amorphous HfO2 surface with an OH density of 6.7 nm⁻², reaction O-H* + Hf(NO3)4 → O-Hf(NO3)3* + HNO3 at a full inhibitor layer of bis(dimethylamino)dimethylsilane (bound by SiMe2(NMe2)2 + H* → SiC4H12N* + C2H7N; 1.7 per nm²), slab cell with a surface area of 1.19 nm²; r2SCAN+rVV10 (remark: not checked against measurements; one patch of a glass that a learned potential made); energy of the adsorbed products relative to the separated reactants: -1.32 eV; reaction energy from the separated reactants to the separated products: -1.47 eV
a-WO3 with 4.1 OH/nm² (W native oxide model), reaction O-H* + Ru(PhEt)(Et-chd) → O-Ru(Et-chd)(PhEt·H)* (Ru(PhEt)(Et-chd) = (1-ethyl-1,4-cyclohexadiene)(ethylbenzene)ruthenium), cell footprint 1.46 nm², gas pressure set to 10 Pa; transition-state theory on rev-vdW-DF2//r2SCAN+rVV10 (remark: this method missed its lab check on sticking probabilities; a lower path may exist; an electron probably moves on adsorption; crowded by its periodic images; one patch of a glass that a learned potential made; the adsorbed molecule is an ion; with estimated vibrations); log10 of the first-order rate constant for reaction of the adsorbed species, in s⁻¹, at 250 °C: 5.8
clean W(110) surface, H2O adsorbed on a full inhibitor layer of aniline (bound by aniline → C6H6N* + ½ H2; 2.7 per nm²), slab cell with a surface area of 1.48 nm²; r2SCAN+rVV10; minimum interatomic distance between H of the adsorbed molecule and W of the substrate surface: 2.83 Å; net charge of the adsorbed molecule by Bader charge analysis: -0.08 e
clean Cu(111) surface, tetrakis(dimethylamido)hafnium adsorbed on a full inhibitor layer of 1,3-diisopropylimidazol-2-ylidene (bound by IiPr → IiPr*; 1.3 per nm²), cell footprint 1.48 nm², gas pressure set to 10 Pa; transition-state theory on rev-vdW-DF2//r2SCAN+rVV10 (remark: not checked against measurements; with estimated vibrations); log10 of the equilibrium fractional coverage by the intact molecule at 250 °C, ignoring reactions: -9.1
model Ru native oxide: disordered RuO2 overlayer on Ru(0001), 3.8 OH per nm², reaction C2H3O2* + H2O → AcOH + OH* at a full inhibitor layer of acetic acid (bound by AcOH + OH* → C2H3O2* + H2O; 3.8 per nm²), cell footprint 1.57 nm², gas pressure set to 10 Pa; transition-state theory on rev-vdW-DF2//r2SCAN+rVV10 (remark: r2SCAN+rVV10 missed its lab check on layers' densities and losses; a structure isn't fully relaxed; its electronic state is in doubt; one patch of a glass that a learned potential made; other bonds change too; with estimated vibrations); log10 of the reverse rate constant in s⁻¹ at 250 °C: 12.3; E_a for desorption of the gaseous product (Arrhenius, 250 °C): 0.79 eV; log10 of the rate coefficient for desorption of the gaseous product in s⁻¹ at 250 °C: 10.4
clean TiN(100) surface, Mo(CO)6 adsorbed on a full inhibitor layer of octylphosphonic acid (bound by OctPO3H2 → PC8H18O3* + ½ H2; 5.0 per nm²), less one molecule per cell,, slab cell with a surface area of 1.78 nm²; transition-state theory on optB88-vdW//r2SCAN+rVV10 (remark: not checked against measurements; with estimated vibrations); activation energy for molecular desorption from the Arrhenius equation at 250 °C: 0.58 eV; common logarithm of k_des in s⁻¹ for the molecularly adsorbed species leaving intact at 150 °C: 9.4; common logarithm of k_des in s⁻¹ for the molecularly adsorbed species leaving intact at 250 °C: 10.8; common logarithm of k_des in s⁻¹ for the molecularly adsorbed species leaving intact at 350 °C: 11.7
amorphous SiO2 surface with an OH density of 4.1 nm⁻², reaction O-H* + SiH2I2 → O-SiHI2* + H2 at a full inhibitor layer of (dimethylamino)trimethylsilane (bound by SiMe3(NMe2) + H* → SiC3H9* + C2H7N; 2.8 per nm²), less one molecule per cell,, cell footprint 1.45 nm², gas pressure set to 10 Pa; transition-state theory on optB88-vdW//r2SCAN+rVV10 (remark: not checked against measurements; a higher saddle may lie on the way; an unconfirmed saddle; one patch of a glass that a learned potential made; the slab has a lower form; with estimated vibrations); log10 of the site-normalized net reaction rate in s⁻¹ at 250 °C, with competing channels neglected: -13.0; log10 of the site-normalized net reaction rate in s⁻¹ at 400 °C, with competing channels neglected: -10.3; log10 of the site-normalized net reaction rate in s⁻¹ at 550 °C, with competing channels neglected: -8.6
(0001) surface of wurtzite CoO bearing 5.7 bridging OH groups per square nanometre, representing cobalt native oxide, reaction C2H5O* → C2H4 + OH* at a full inhibitor layer of ethanol (bound by EtOH + OH* → C2H5O* + H2O; 5.7 per nm²), slab cell with a surface area of 1.40 nm²; transition-state theory on r2SCAN+rVV10 (remark: this method missed its lab check on layers' densities and losses; the initial surface has a lower form; the reference surface relaxed to a lower form; with estimated vibrations); logarithmic forward prefactor log10(ν_f/s⁻¹) at 250 °C: 13.5; log10 of the forward rate constant in s⁻¹ at 250 °C: -5.5
bare cubic TaN(100), distorted, reaction Ru(EtCp)(dmpd) → Ru(EtCp)* + dmpd* (Ru(EtCp)(dmpd) = (2,4-dimethylpentadienyl)(ethylcyclopentadienyl)ruthenium), 1.54 nm² cell; rev-vdW-DF2//r2SCAN+rVV10 (remark: r2SCAN+rVV10 missed its lab check on barriers; a higher saddle may lie on the way; a structure isn't fully relaxed; an unconfirmed saddle; its electronic state is in doubt; the ideal slab's distortion is peculiar to this cell); transition-state energy referenced to the reactants at infinite separation: -1.14 eV
bare Mo(110), MoOF4 adsorbed on a full inhibitor layer of (dimethylamino)trimethylsilane (bound by SiMe3(NMe2) → SiC5H14N* + ½ H2; 2.0 per nm²), less one molecule per cell,, 1.54 nm² cell; r2SCAN+rVV10; shortest Mo–Mo distance between the molecule and the surface: 2.47 Å
H-passivated Si(110) with a single H bonded to every outermost Si atom, reaction Si-H* + Hf(NEtMe)4 → Si-NEtMe* + HfH(NEtMe)3 (Hf(NEtMe)4 = tetrakis(ethylmethylamido)hafnium), cell footprint 1.25 nm², gas pressure set to 10 Pa; transition-state theory on r2SCAN+rVV10 (remark: this method missed its lab check on sticking probabilities; crowded by its periodic images; from a constrained structure, not a true saddle; with estimated vibrations); log10 of the site-normalized net reaction rate in s⁻¹ at 150 °C, with competing channels neglected: -12.1; log10 of the site-normalized net reaction rate in s⁻¹ at 250 °C, with competing channels neglected: -10.3; log10 of the site-normalized net reaction rate in s⁻¹ at 350 °C, with competing channels neglected: -9.1; log10 of the site-normalized net reaction rate in s⁻¹ at 450 °C, with competing channels neglected: -8.2
clean Co(0001) surface, reaction Hf(NEtMe)4 → C12H31HfN4* + H* (by C-H scission; Hf(NEtMe)4 = tetrakis(ethylmethylamido)hafnium), slab cell with a surface area of 1.47 nm²; r2SCAN+rVV10; partial charge of the reacting Co atom at the transition state from Bader analysis: 0.07 e; partial charge of the reacting C atom at the transition state from Bader analysis: 0.27 e; partial charge of the reacting H atom at the transition state from Bader analysis: -0.15 e
Mo native oxide, modeled as a-MoO3 with 4.1 OH/nm², reaction O-H* + Ru(tmm)(CO)3 → O-Ru(CO)3(tmm·H)* (Ru(tmm)(CO)3 = tricarbonyl(trimethylenemethane)ruthenium) at a full inhibitor layer of aniline (bound by aniline + OH* → C6H6N* + H2O; 2.7 per nm²), less one molecule per cell,, cell footprint 1.46 nm², gas pressure set to 10 Pa; transition-state theory on rev-vdW-DF2//r2SCAN+rVV10 (remark: not checked against measurements; a structure isn't fully relaxed; from a constrained structure, not a true saddle; one patch of a glass that a learned potential made; with estimated vibrations); log10 of the reverse rate constant in s⁻¹ at 250 °C: 8.8
Cu2O(100) with a bridging OH density of 5.6 nm⁻², as a model of the native oxide on Cu, reaction Ru(cymene)(chd) → C16H21Ru* + H* (by C-H scission, and then H2O leaves to the gas, taking the surface's OH with it; Ru(cymene)(chd) = (1,3-cyclohexadiene)(p-cymene)ruthenium), cell footprint 1.43 nm², gas pressure set to 10 Pa; transition-state theory on HSE06-D3(BJ)//r2SCAN+rVV10 (remark: r2SCAN+rVV10 missed its lab check on sticking probabilities; a lower path may exist); log10 of the reverse rate constant in s⁻¹ at 250 °C: 12.3; decadic logarithm of the reaction probability per incident molecule at 250 °C: -8.1
NiSi(010) (bare, space group Pnma, shortest axis b), tetrakis(dimethylamido)hafnium adsorbed on a full inhibitor layer of aniline (bound by aniline → C6H6N* + H*; 2.7 per nm²), less one molecule per cell,, slab cell with a surface area of 1.13 nm²; transition-state theory on rev-vdW-DF2//r2SCAN+rVV10 (remark: not checked against measurements; the slab has a lower form; with estimated vibrations); activation energy for molecular desorption from the Arrhenius equation at 250 °C: 0.88 eV; common logarithm of k_des in s⁻¹ for the molecularly adsorbed species leaving intact at 150 °C: 8.5; common logarithm of k_des in s⁻¹ for the molecularly adsorbed species leaving intact at 250 °C: 10.6; common logarithm of k_des in s⁻¹ for the molecularly adsorbed species leaving intact at 350 °C: 11.9
Ge(100) (2×1) reconstructed surface with every dimer atom capped by one H, reaction Ru(EtCp)2 → Ru(EtCp)* + EtCp* (with further changes of bonds; Ru(EtCp)2 = bis(ethylcyclopentadienyl)ruthenium), slab cell with a surface area of 1.28 nm²; optB88-vdW//r2SCAN+rVV10 (remark: r2SCAN+rVV10 missed its lab check on barriers; a lower path may exist; other bonds change too); activation barrier from the adsorbed state: 2.97 eV; transition-state energy referenced to the reactants at infinite separation: 2.11 eV
bare C54-TiSi2(001), reaction C3H9Si* → CH3* + C2H6Si* at a full inhibitor layer of (dimethylamino)trimethylsilane (bound by SiMe3(NMe2) → SiC3H9* + C2H6N*; 1.3 per nm²), 1.57 nm² cell; optB88-vdW//r2SCAN+rVV10 (remark: r2SCAN+rVV10 missed its lab check on layers' densities and losses; the products may lie far above their lowest places; the slab has a lower form); ΔE_rxn (adsorbed products): 0.56 eV
bare Ru(0001), bis(2,4-dimethylpentadienyl)ruthenium adsorbed on a full inhibitor layer of (dimethylamino)trimethylsilane (bound by SiMe3(NMe2) → SiC5H14N* + ½ H2; 1.9 per nm²), 1.57 nm² cell; rev-vdW-DF2//r2SCAN+rVV10 (remark: not checked against measurements); E_ads of the molecule (negative = bound): -0.60 eV
hydroxylated m-ZrO2(-111) with 4.5 × 10¹⁴ bridging OH/cm², reaction [C2H5O]* + Ru(tmm)(CO)3 → [C2H5O]Ru(tmm)(CO)2* + CO (Ru(tmm)(CO)3 = tricarbonyl(trimethylenemethane)ruthenium) at a full inhibitor layer of ethanol (bound by EtOH + OH* → C2H5O* + H2O; 4.5 per nm²), less one molecule per cell,, slab cell with a surface area of 1.33 nm²; optB88-vdW//r2SCAN+rVV10 (remark: not checked against measurements); energy of the adsorbed products relative to the separated reactants: 0.68 eV; reaction energy from the separated reactants to the separated products: 0.75 eV
(0001) face of 4H-SiC with a single hydrogen atom on every outermost silicon, MoF6 adsorbed, slab cell with a surface area of 0.98 nm²; r2SCAN+rVV10 (remark: an electron probably moves on adsorption; on the hexagonally stacked one of this polytype's two terraces); minimum interatomic distance between F of the adsorbed molecule and H of the substrate surface: 2.64 Å; net charge of the adsorbed molecule by Bader charge analysis: -0.06 e
a-Al2O3 surface covered with fluorine at 7.2 atoms/nm², bis(ethylbenzene)molybdenum adsorbed, slab cell with a surface area of 2.22 nm²; r2SCAN+rVV10 (remark: not checked against measurements; a structure isn't fully relaxed; one patch of a glass that a learned potential made; the slab has a lower form); E_ads of the molecule (negative = bound): -1.30 eV
β-Si3N4(0001) with 6.0 OH and 6.0 NH per nm², carrying the product of O-H* + RuCp2 → O-Ru(C5H5)* + CpH, H2 adsorbed, slab cell with a surface area of 1.50 nm²; r2SCAN+rVV10 (remark: the slab has a lower form); change in surface dipole moment per simulation cell upon adsorption (positive when its positive end faces outward): 0.15 e Å; zero-point energy correction to the adsorption energy: 0.15 eV; harmonic adsorption entropy at 250 °C and 1 bar: -121 J/(mol K)